- Ru(0001) with a quarter monolayer of atomic oxygen adsorbed at hcp hollows in a (2×2) arrangement, surface Ru atom (bonded to 9 Ru, and to C of the adsorbate; 1.1 Å below the adsorbate-free surface's top heavy atom) beside intact adsorbed CO, θ = 0.99 nm⁻²: RPBE ΔSCF on r²SCAN+rVV10 geometries core-level Ru 3d5/2 binding energy (from the Fermi level, calibrated to one measured line) 279.80 eV, core-level Ru 3d5/2 binding-energy shift (relative to the substrate's own line) -0.20 eV
- pristine RuAl (110) facet, surface Ru atom (bonded to H, 6 Al and 4 Ru, and to C of the adsorbate; 0.1 Å above the adsorbate-free surface's top heavy atom) beside intact adsorbed pyridine, θ = 1.00 nm⁻²: r²SCAN ΔSCF on r²SCAN+rVV10 geometries (remark: its lab check passed, but had no case like this; its calibration, in a metal, may not carry over) core-level Ru 3d5/2 binding energy (from the Fermi level, calibrated to one measured line) 278.78 eV